DFT results

Crystal & Space group & Case & Method & Remark & Result \\
\hline
orthorhombic Nb3AgO8 & Ibam, orthorhombic & O vacancy (V(O)), crystallographic position 8j, x/a = 0.11, y/b = 0.57, z/c = 0 & r²SCAN with HSE06 band edges & further charges may be stable & charge-state transition level (0/+2) referenced to the VBM 2.29 eV; charge-state transition level (0/+2) under the CBM 0.75 eV \\
orthorhombic Cu2CsBr3(010) slab & Cmcm, orthorhombic & a half-occupied layer of Cu termination above 2 Br, from the bulk band edges & HSE & - & conduction band minimum below the vacuum level 2.97 eV \\
Mg3ZnSe4 & P-43m & Zn on Se's site & HSE & - & charge-state transition level (−1/0) referenced to the VBM 3.25 eV; charge-state transition level (−1/0) under the CBM 0.00 eV \\
rhombohedral magnesium hexafluorostannate(01-12) slab & R-3, rhombohedral & a half-occupied layer of F termination above 2 F and MgSn & r²SCAN & - & occupied surface-state level above the bulk VBM 1.00 eV; directionally averaged tensile surface stress 0.1 N/m \\
Sr3Al3Ge2SbO14 & P321 & Al vacancy & HSE & - & charge-state transition level (−2/−1) referenced to the VBM 2.38 eV; charge-state transition level (−2/−1) under the CBM 3.09 eV; charge-state transition level (−3/−2) referenced to the VBM 2.64 eV; charge-state transition level (−3/−2) under the CBM 2.83 eV \\
monoclinic ZnTiB2O6 & P2_1/c, monoclinic & substitutional Al on the Ti site (Al(Ti)) & r²SCAN with HSE06 band edges & further charges may be stable & charge-state transition level (−1/0) referenced to the VBM 1.29 eV; charge-state transition level (−1/0) under the CBM 3.10 eV \\
4H-silicon carbide & - & B–vacancy complex (B(Si)–V(C)) & HSE & shallow levels aren't counted & highest stable charge state 1 e; lowest stable charge state -1 e \\
beta-lutetium pyrosilicate & - & O vacancy (V(O)), direct coordinates 0 0 0.5, Wyckoff symbol 2c & DD-RSH-CAM & further charges may be stable & charge-state transition level (0/+2) referenced to the VBM 5.61 eV; charge-state transition level (0/+2) under the CBM 2.93 eV \\
Y3ScIr7Ge6 & Im-3m, cubic & chemically disordered alloy & r²SCAN & - & enthalpy of formation -0.93 eV atom⁻¹ \\
tetragonal AgYTe2 & P-42_1m, tetragonal & antisite Ag on the Y sublattice (Ag(Y)), at the allowed chemical potentials that minimize its formation energy & r²SCAN+rVV10 with HSE06 band edges & further charges may be stable & defect formation energy at mid-gap 0.23 eV \\
orthorhombic zirconium(IV) nitride & - & substitutional S on the N site (S(N)), direct coordinates 0.36 0.25 0.48, Wyckoff symbol 4c & HSE & further charges may be stable & charge-state transition level (0/+1) referenced to the VBM 1.98 eV; charge-state transition level (0/+1) under the CBM 0.00 eV \\
Nb2W3Mo2 & R-3m & (0001) surface, ending in Nb over Mo & r²SCAN & - & vacuum work function 3.47 eV \\